First-principles data

Within G0W0@HSE06 with spin-orbit coupling, hexagonal Bi₂Ge₂Te₅ is found to have a signed inversion gap at the G0W0 level (negative when bands are inverted) of 0.26 eV and an energy margin of the topological classification (G0W0) of 0.26 eV.

Within G0W0@HSE06 with spin-orbit coupling, MgHfPt₂Sb₂ (space group P4̄m2, no. 115) is found to have a signed inversion gap at the G0W0 level (negative when bands are inverted) of 0.29 eV and an energy margin of the topological classification (G0W0) of 0.29 eV.

Within G0W0@HSE06 with spin-orbit coupling, HgGeSe (space group P2₁/m, no. 11) is found to have a signed inversion gap at the G0W0 level (negative when bands are inverted) of 0.25 eV and an energy margin of the topological classification (G0W0) of 0.25 eV.

Within G0W0@HSE06 with spin-orbit coupling, Sb₂Po₂Te (space group P3̄m1, no. 164) is found to have a signed inversion gap at the G0W0 level (negative when bands are inverted) of -0.67 eV, an energy margin of the topological classification (G0W0) of 0.51 eV and a lasting inversion energy from one-shot GW of -0.51 eV.

TlSbS₂ (space group R3̄m, no. 166) was studied in G0W0@HSE06 with spin-orbit coupling, where its signed inversion gap at the G0W0 level (negative when bands are inverted) equals 0.46 eV and its energy margin of the topological classification (G0W0) equals 0.46 eV.

Ba2Ge (space group Pnma) was studied in G0W0@HSE06 with spin-orbit coupling, where its signed inversion gap at the G0W0 level (negative when bands are inverted) equals 0.47 eV, its energy margin of the topological classification (G0W0) equals 0.47 eV and its lasting inversion energy from one-shot GW equals 0.47 eV.

Within G0W0@HSE06 with spin-orbit coupling, Bi₂GeSe₄ (space group R3̄m, no. 166) is found to have a signed inversion gap at the G0W0 level (negative when bands are inverted) of 0.48 eV and an energy margin of the topological classification (G0W0) of 0.48 eV.

TlBiTe2 (space group R-3m) was studied in G0W0@HSE06 with spin-orbit coupling, where its signed inversion gap at the G0W0 level (negative when bands are inverted) equals -0.09 eV, its energy margin of the topological classification (G0W0) equals 0.09 eV and its lasting inversion energy from one-shot GW equals -0.09 eV.

Within G0W0@HSE06 with spin-orbit coupling, SnSb₂Te₄ (space group R3̄m, no. 166) is found to have a signed inversion gap at the G0W0 level (negative when bands are inverted) of 0.19 eV, an energy margin of the topological classification (G0W0) of 0.19 eV and a lasting inversion energy from one-shot GW of 0.19 eV.

Within G0W0@HSE06 with spin-orbit coupling, SrCaAu2As2 (space group Pmma) is found to have a signed inversion gap at the G0W0 level (negative when bands are inverted) of -0.65 eV, an energy margin of the topological classification (G0W0) of 0.65 eV and a lasting inversion energy from one-shot GW of -0.65 eV.